Substitutional carbon on the arsenic site in c-BAs (lowest-energy configuration for each charge state) was studied in DFT-HSE06 (remark: not checked against measurements), where its V_rel (q = -1, E_F = VBM) equals -17.0 Å3, its relaxation volume in charge state -1 with the Fermi level at the conduction band minimum equals -15.9 Å3, its strain derivative of the defect formation energy, dE_f/dε, for biaxial tension in the (001) plane, q = -1, E_F at the VBM equals 235 meV/% and its strain coefficient of the formation energy for uniaxial stress along [110], tension positive, charge state q = -1, E_F = VBM equals 116 meV/%.
Within DD-r2SCAN, an oxygen interstitial complexed with an oxygen interstitial in beta-Si3N4 in P63/m (lowest-energy configuration for each charge state) (remark: not checked against measurements) is found to have a relaxation volume of the defect with charge 0 of 12.5 Å3, a strain derivative of the formation energy in charge state 0 under tensile biaxial strain in the (001) plane of -286 meV/%, a lowest slope of formation energy vs. tensile strain among defect orientations, uniaxial stress along [100], charge 0 of -125 meV/% and a highest slope of formation energy vs. tensile strain among defect orientations, uniaxial stress along [100], charge 0 of -15 meV/%.
Within DD-r2SCAN, the oxygen self-interstitial in MgO (lowest-energy configuration for each charge state) (remark: not checked against measurements) is found to have a V_rel (q = -2, E_F = VBM) of 28.0 Å3, a relaxation volume in charge state -2 with the Fermi level at the conduction band minimum of 7.2 Å3, a strain derivative of the defect formation energy, dE_f/dε, for biaxial tension in the (001) plane, q = -2, E_F at the VBM of -442 meV/% and a strain coefficient of the formation energy for uniaxial stress along [110], tension positive, charge state q = -2, E_F = VBM of -207 meV/%.
Pt on Si's site in 4H-SiC in P63mc (in its lowest form at each charge) was studied in DFT-HSE06 (remark: the spin is unsure; not checked against measurements), where its relaxation volume of the defect with charge 0 equals 6.7 Å3, its strain derivative of the formation energy in charge state 0 under tensile biaxial strain in the (001) plane equals -145 meV/%, its lowest slope of formation energy vs. tensile strain among defect orientations, uniaxial stress along [100], charge 0 equals -104 meV/% and its highest slope of formation energy vs. tensile strain among defect orientations, uniaxial stress along [100], charge 0 equals -34 meV/%.
Substitutional nitrogen on the oxygen site in A-type La2O3 (lowest-energy configuration for each charge state) was studied in DD-r2SCAN (remark: not checked against measurements), where its relaxation volume of the defect with charge 0 equals 3.6 Å3.
Within DFT-PBEsol, a monovacancy complexed with a substitutional palladium atom in Au (ground-state configuration along the migration path) (remark: a rival form or path lies close; this method missed its lab check) is found to have a trace of the relaxation volume tensor of -9.4 Å3.
Within DFT-r2SCAN, C on O's site next to Si on Ga's site in beta-Ga2O3 in C2/m (in its lowest form at each charge) (remark: the pair may not be bound; not checked against measurements) is found to have a V_rel (q = +1, E_F = VBM) of 0.3 Å3, a relaxation volume in charge state +1 with the Fermi level at the conduction band minimum of 7.5 Å3, a strain derivative of the defect formation energy, dE_f/dε, for biaxial tension in the (001) plane, q = +1, E_F at the VBM of -173 meV/% and a strain coefficient of the formation energy for uniaxial stress along [100], tension positive, charge state q = +1, E_F = VBM of -83 meV/%.
Substitutional nitrogen on the oxygen site in cubic Sc2O3 in Ia-3 (lowest-energy configuration for each charge state) was studied in DD-r2SCAN (remark: not checked against measurements), where its V_rel (q = +2, E_F = VBM) equals 5.2 Å3 and its relaxation volume in charge state +2 with the Fermi level at the conduction band minimum equals 7.8 Å3.
A tantalum interstitial in Si (lowest-energy configuration for each charge state) was studied in DFT-r2SCAN (remark: the spin is unsure), where its V_rel (q = +1, E_F = VBM) equals 8.8 Å3, its relaxation volume in charge state +1 with the Fermi level at the conduction band minimum equals 6.0 Å3, its strain derivative of the defect formation energy, dE_f/dε, for biaxial tension in the (001) plane, q = +1, E_F at the VBM equals -67 meV/% and its strain coefficient of the formation energy for uniaxial stress along [110], tension positive, charge state q = +1, E_F = VBM equals -32 meV/%.
Within DFT-r2SCAN, interstitial Pt in alpha-quartz SiO2 in P3221 (in the lowest form on its migration path) (remark: a rival form or path lies close; not checked against measurements) is found to have a relaxation volume of the defect with charge 0 of 23.9 Å3.
The aluminum vacancy complexed with substitutional boron on the aluminum site in AlN (lowest-energy configuration for each charge state) was studied in DFT-HSE06 (remark: not checked against measurements), where its V_rel (q = -3, E_F = VBM) equals -3.1 Å3, its relaxation volume in charge state -3 with the Fermi level at the conduction band minimum equals -24.1 Å3, its strain derivative of the defect formation energy, dE_f/dε, for biaxial tension in the (001) plane, q = -3, E_F at the VBM equals -351 meV/%, its dE_f/dε for uniaxial stress ∥ [100] (ε > 0 in tension, q = -3, E_F = E_VBM, min. over orientations) equals -165 meV/% and its maximum strain derivative of the defect formation energy over orientations, uniaxial tension along [100], charge state -3, Fermi level at the VBM equals -98 meV/%.
Within DFT-r2SCAN, a substitutional manganese atom in Ge (lowest-energy configuration for each charge state) is found to have a V_rel (q = -2, E_F = VBM) of 6.9 Å3, a relaxation volume in charge state -2 with the Fermi level at the conduction band minimum of -8.0 Å3, a strain derivative of the defect formation energy, dE_f/dε, for biaxial tension in the (001) plane, q = -2, E_F at the VBM of -40 meV/% and a strain coefficient of the formation energy for uniaxial stress along [110], tension positive, charge state q = -2, E_F = VBM of -20 meV/%.
The silicon vacancy complexed with substitutional phosphorus on the germanium site in zincblende Si0.5Ge0.5 in F-43m (ordered alloy, lowest-energy configuration for each charge state) was studied in DD-r2SCAN (remark: not checked against measurements), where its V_rel (q = +1, E_F = VBM) equals -13.3 Å3, its relaxation volume in charge state +1 with the Fermi level at the conduction band minimum equals -16.0 Å3, its biaxial strain coefficient of the defect formation energy ((001) plane, tensile positive), lowest value over all orientations, charge state +1, Fermi energy at the valence-band edge equals 93 meV/%, its maximum dE_f/dε over defect orientations for biaxial tensile strain in the (001) plane, q = +1, E_F at the VBM equals 93 meV/%, its dE_f/dε for uniaxial stress ∥ [110] (ε > 0 in tension, q = +1, E_F = E_VBM, min. over orientations) equals -21 meV/% and its maximum strain derivative of the defect formation energy over orientations, uniaxial tension along [110], charge state +1, Fermi level at the VBM equals 111 meV/%.
Within DFT-r2SCAN, the aluminum self-interstitial in alpha-Al2O3 in R-3c (lowest-energy configuration for each charge state) (remark: not checked against measurements) is found to have a V_rel (q = +3, E_F = VBM) of 13.4 Å3, a relaxation volume in charge state +3 with the Fermi level at the conduction band minimum of 37.3 Å3, a strain derivative of the defect formation energy, dE_f/dε, for biaxial tension in the (001) plane, q = +3, E_F at the VBM of 125 meV/% and a strain coefficient of the formation energy for uniaxial stress along [100], tension positive, charge state q = +3, E_F = VBM of 44 meV/%.
Within DFT-r2SCAN, substitutional boron on the gallium site in GaAs (lowest-energy configuration for each charge state) is found to have a relaxation volume of the defect with charge 0 of -21.5 Å3, a strain derivative of the formation energy in charge state 0 under tensile biaxial strain in the (001) plane of 111 meV/% and a strain derivative of the defect formation energy under uniaxial tension along [110], charge state 0 of 55 meV/%.
Within DD-r2SCAN, Ge on Ga's site next to a vacancy of N in wurtzite GaN in P63mc (in its lowest form at each charge) (remark: not checked against measurements) is found to have a relaxation volume of the defect with charge 0 of -1.1 Å3, a strain derivative of the formation energy in charge state 0 under tensile biaxial strain in the (001) plane of 261 meV/% and a strain derivative of the defect formation energy under uniaxial tension along [100], charge state 0 of 88 meV/%.